Calculated properties

With r²SCAN, we obtain for Ti₅CSb₃ (P6₃/mcm, no. 193) a (ρλ)_max (worst transport axis) of 27.5 ×10⁻¹⁶ Ω m².

With r²SCAN, we obtain for Ti3Ru4Ga (Pmmm) an interband ε_2 averaged over 800–2500 nm of 14.

Calculations on LaAs₃O₉ (Cmcm, no. 63) with r²SCAN yield a m_e* along a of 0.36 m_0, a c-axis electron effective mass of 0.44 m_0 and a m_e* along b of 0.48 m_0.

Calculations on C₈H₄FNO₂ (P2₁/c, no. 14) with r2SCAN+rVV10 yield a N-site V_zz of -6.71 ×10²¹ V/m², an asymmetry parameter η of the N EFG tensor of 0.34, a N NQCC (absolute value) of 3.31 MHz, a highest pure quadrupole resonance frequency of nitrogen of 2.77 MHz, a F-site V_zz of 27.7 ×10²¹ V/m² and an asymmetry parameter η of the F EFG tensor of 0.16.

With r²SCAN, we obtain for CuMg₂F₆ (Cmce, no. 64) a hole effective density of states (Nv) at 300 K of 9.3e+20 per cm³, an energy offset ΔE to the next same-spin valence band of 0.00 eV and a depth of the opposite-spin valence-band top below the VBM of 0.45 eV.

With r2SCAN+rVV10, we obtain for Ti(N3)Cl3 (P-1) a ΔH_f of -0.92 eV atom⁻¹.

Calculations on Cs₃Sc₂NpSe₆ (C2/m, no. 12) with r2SCAN+rVV10 yield a V/N of 30.5 Å3/atom.

Calculations on Ba₂YF₈ (C2/m, no. 12) with r²SCAN yield a ΔH_f of -3.85 eV atom⁻¹.

With r2SCAN+rVV10, we obtain for Ba₆RhN₂I₃ (C2/m, no. 12) a calculated min. direct gap (incl. SOC) of 1.60 eV.

With r²SCAN, we obtain for CaMg₂Ag₂Sn₂ (R3̄m, no. 166) an occupation n_4d per Ag atom of 9.8, a centroid of the occupied Ag 4d PDOS (E_F = 0) of -5.38 eV, an occupation n_5s per Sn atom of 1.7, a centroid of the occupied Sn 5s PDOS (E_F = 0) of -7.51 eV, an occupation n_5p per Sn atom of 4.0 and a centroid of the occupied Sn 5p PDOS (E_F = 0) of -2.34 eV.

Calculations on Ca₂Au₃InGe₄ (P4̄m2, no. 115) with r²SCAN yield a V/N of 21.1 Å3/atom.

With HSE06+SOC, we obtain for rock-salt lead(II) selenide an electron DOS effective mass of 0.14 m_0, a N_c at 300 K of 1.3e+18 per cm³, an effective mass (holes) of 0.074 m_0, a m*_DOS,h of 0.15 m_0 and a hole effective density of states (Nv) at 300 K of 1.4e+18 per cm³. As measured, it has a hole mass of 0.34 m_e (halite).

Calculations on HfMo₂Al₂ (P4/mbm, no. 127) with r²SCAN yield an average Bader charge of Hf of 1.25 e and an average Bader charge of Mo of -1.24 e.

With r²SCAN, we obtain for Mg₂HfPd₉ (P4/mmm, no. 123) an interband contribution to ε_2 at 0.5 eV of 56, an interband contribution to ε_2 at 0.75 eV of 32, an interband contribution to ε_2 at 1 eV of 18, an interband contribution to ε_2 at 1.25 eV of 14, an interband contribution to ε_2 at 1.5 eV of 16 and an interband contribution to ε_2 at 2 eV of 27.

Calculations on K₂ZnGeF₆ (R3̄, no. 148) with r²SCAN yield an energy separation between the two highest valence bands of 2.35 eV.

Calculations on Ba₅InAl₅ (P6̄m2, no. 187) with r²SCAN yield a V/N of 33.1 Å3/atom.

With r²SCAN, we obtain for MgPd₆In₈ (R3̄, no. 148) a (ρλ)_max (worst transport axis) of 18.4 ×10⁻¹⁶ Ω m².

With r²SCAN, we obtain for NiIrCuAl (F4̄3m, no. 216) a modulus of elasticity in shear of 71.7 GPa, a Young's modulus of 194 GPa, a ν of 0.35, a ρ of 11.5 g/cm^3, a B of 217 GPa and a universal anisotropy of 3.2.

Calculations on Sr₂Pd₂In₃ (C2/m, no. 12) with r²SCAN yield a reflectance at a wavelength of 450 nm of 48 %, a reflectance at a wavelength of 550 nm of 55 %, a reflectance at a wavelength of 633 nm of 58 % and a reflectance at a wavelength of 650 nm of 59 %.

Calculations on CuTaS₃ (Pnma, no. 62) with r²SCAN yield an occupation n_3d per Cu atom of 9.6, a normalized first moment of the occupied Cu 3d projected density of states about the VBM of -2.45 eV, an occupation n_5d per Ta atom of 3.7, an occupation n_3p per S atom of 4.6 and a normalized first moment of the occupied S 3p projected density of states about the VBM of -3.31 eV.

Calculations on Na2TaNbN4 (P2/m) with r2SCAN shifted to the HSE06 gap yield a calculated absorption threshold measured from the band-gap energy of 0.19 eV, a direct-transition absorption onset at α = 10 × 10⁴ cm⁻¹ of 2.52 eV, a direct optical absorption coefficient α at λ = 589 nm of 0.70 per μm and a photovoltaic efficiency limit of a 0.5 μm film from direct optical transitions of 18.5 %.

With HSE, we obtain for Ba₂SnOF₆ (Cc, no. 9) a calculated energy gap of 6.13 eV.

Calculations on Na₄BiSc₃S₈ (R3̄m, no. 166) with HSE yield a calculated band gap including spin-orbit coupling of 2.57 eV.

Calculations on La₃Mg₄Ir₄ (Immm, no. 71) with r²SCAN yield an interband contribution to ε_2 at 3 eV of 15 and an interband contribution to ε_2 at 5 eV of 6.7.